Computed values

With SCAN, we obtain for the iron silicide FeSi (Pm-3m) a density of states within about 0.4 eV of the Fermi level of 0.420 states/eV per atom. With GAM, we obtain for Sr2Zn3SnGe4 (P-4m2) a density of states within about 0.4 eV of the Fermi level of 0.254 states/eV per atom. With SOGGA11, we obtain for güggenite (Cu<sub>2</sub>MgO<sub>3</sub>) a density of states within about 0.4 eV of the Fermi level of 0.377 states/eV per atom. With SG4, we obtain for W<sub>Nb</sub> in intermetallic NbNi<sub>5</sub> (F-43m) (1 in 4) a density of states within about 0.4 eV of the Fermi level of 0.898 states/eV per atom. Calculations on a neutral Hf vacancy in Hf2Ti2C3N (R-3m) (32-atom cell) with DFT-HSE06 yield a density of states within about 0.4 eV of the Fermi level of 0.192 states/eV per atom. With HSE12s, we obtain for intermetallic SrIn<sub>5</sub> (F-43m) a density of states within about 0.4 eV of the Fermi level of 0.494 states/eV per atom. Calculations on Ru<sub>Ta</sub> in 2H-TaSe<sub>2</sub> (P6<sub>3</sub>/mmc) (1 in 8) with PBEsol+SOC yield a density of states within about 0.4 eV of the Fermi level of 0.458 states/eV per atom, a net spin moment of the cell of 0.216 μB and a largest spin moment on one atom of 0.039 μB. Calculations on V<sub>In</sub> (q = 0) in intermetallic NaIn<sub>3</sub> (Pm-3m) (32-atom cell) with r²SCAN+D3(BJ)-ATM yield a density of states within about 0.4 eV of the Fermi level of 0.371 states/eV per atom. Calculations on Hg<sub>Al</sub> (4-fold site) in intermetallic La<sub>2</sub>ScPt<sub>4</sub>Al<sub>3</sub> (C222) (1 in 9) with BEEF-vdW yield a density of states within about 0.4 eV of the Fermi level of 0.753 states/eV per atom. With DFT-r2SCAN, we obtain for V<sub>Pd</sub> (q = 0) in intermetallic Ba<sub>8</sub>Pd<sub>3</sub>Cu (R-3m) (24-atom cell) a density of states within about 0.4 eV of the Fermi level of 0.855 states/eV per atom. With rSCAN, we obtain for Fe6Co4PtNi (P4mm) a density of states within about 0.4 eV of the Fermi level of 0.607 states/eV per atom, a spin polarisation near the Fermi level of -58.04 % and a largest spin moment on one atom of 3.213 μB. With r²SCAN+SOC, we obtain for V<sub>Cu</sub> (q = 0) in intermetallic Ag<sub>2</sub>CuSn (P4/mmm) (32-atom cell) a density of states within about 0.4 eV of the Fermi level of 0.293 states/eV per atom. Calculations on the copper zinc tin oxide Cu<sub>2</sub>ZnSnO<sub>4</sub> (Pmm2) with DFT (LDA) yield a density of states within about 0.4 eV of the Fermi level of 0.458 states/eV per atom and a largest spin moment on one atom of 0.000 μB. With DFT-r2SCAN, we obtain for VNb<sub>4</sub>C<sub>2</sub>N<sub>3</sub> (Amm2) a density of states within about 0.4 eV of the Fermi level of 0.493 states/eV per atom. Calculations on intermetallic W<sub>2</sub>Ru<sub>3</sub>Ir<sub>3</sub> (Pm) with DFT-HSE06 yield a density of states within about 0.4 eV of the Fermi level of 0.321 states/eV per atom. Calculations on a neutral Cd vacancy (site 2 of 2) in CaCd3O4 (P4/mmm) (32-atom cell) with DFT-PBEsol yield a density of states within about 0.4 eV of the Fermi level of 0.428 states/eV per atom. With DFT-PBEsol, we obtain for intermetallic CrGa<sub>4</sub> (R-3m) a density of states within about 0.4 eV of the Fermi level of 0.256 states/eV per atom. With r²SCAN+rVV10, we obtain for Bi<sub>W</sub> (site 2 of 3) in W<sub>3</sub>NbSe<sub>4</sub>Te<sub>4</sub> (P3m1) (1 in 9) a density of states within about 0.4 eV of the Fermi level of 0.358 states/eV per atom. With DFT-r2SCAN, we obtain for intermetallic MnPt<sub>4</sub>Fe<sub>5</sub> (P4/m) a density of states within about 0.4 eV of the Fermi level of 0.590 states/eV per atom, a spin polarisation near the Fermi level of -43.29 % and a largest spin moment on one atom of 3.732 μB. Calculations on Hf2TaAu (P4/mmm) with DFT-r2SCAN yield a density of states within about 0.4 eV of the Fermi level of 0.885 states/eV per atom. Calculations on Cd<sub>Tl</sub> in intermetallic Li<sub>2</sub>Tl (Cmcm) (1 in 12) with MS-PBEl yield a density of states within about 0.4 eV of the Fermi level of 0.289 states/eV per atom. Calculations on Ga<sub>Ge</sub> (site 8 of 9) in Ge<sub>9</sub>C (R3m) (1 in 36) with vdW-DF3-opt2 yield a density of states within about 0.4 eV of the Fermi level of 0.117 states/eV per atom. Calculations on a neutral O vacancy (site 2 of 3) in Ba3Mn2CoO9 (R3m) (30-atom cell) with DFT-PBEsol yield a density of states within about 0.4 eV of the Fermi level of 0.369 states/eV per atom, a spin polarisation near the Fermi level of -49.17 %, a net spin moment of the cell of 2 μB and a largest spin moment on one atom of 2.324 μB. With DFT-r2SCAN, we obtain for Cu substituting for Pt in Pt2Ni3 (I4/mmm) (1 in 10) a density of states within about 0.4 eV of the Fermi level of 1.062 states/eV per atom, a spin polarisation near the Fermi level of -60.68 %, a net spin moment of the cell of 14.17 μB and a largest spin moment on one atom of 0.860 μB. Calculations on a neutral Sc vacancy (next to 3 Co, 4 Pd, 6 Sc and 1 Zn) in Sc4CoPd2Zn (R-3m) (32-atom cell) with DFT-PBEsol yield a density of states within about 0.4 eV of the Fermi level of 0.647 states/eV per atom. With r²SCAN+rVV10, we obtain for Ge2BiGaTe5 (R3m) a density of states within about 0.4 eV of the Fermi level of 0.310 states/eV per atom. Calculations on intermetallic La<sub>3</sub>Au<sub>8</sub>Al<sub>3</sub> (P-1) with DFT-HSE06 yield a density of states within about 0.4 eV of the Fermi level of 0.419 states/eV per atom. Calculations on Sb<sub>Bi</sub> (next to 4 Bi and 8 Th) in intermetallic ThBi (Imma) (1 in 16) with N12 yield a density of states within about 0.4 eV of the Fermi level of 1.137 states/eV per atom. With DFT-HSE06, we obtain for Zr2Ir3In2 (Cm) a density of states within about 0.4 eV of the Fermi level of 0.473 states/eV per atom. With DFT (LDA), we obtain for intermetallic Sr<sub>6</sub>NiPt (P312) (remark: doubtful: the average over energy may be far from the value at the Fermi level itself, and can even change the other way) a density of states within about 0.4 eV of the Fermi level of 0.634 states/eV per atom. Calculations on intermetallic Nb<sub>5</sub>Cr (Cmmm) with DFT-r2SCAN yield a density of states within about 0.4 eV of the Fermi level of 1.203 states/eV per atom. Calculations on S<sub>Se</sub> (site 1 of 2) in palladium nickel selenide Pd<sub>3</sub>NiSe<sub>6</sub> (R3) (1 in 24) with DFT-HSE06 (remark: doubtful) yield a density of states within about 0.4 eV of the Fermi level of 0.346 states/eV per atom.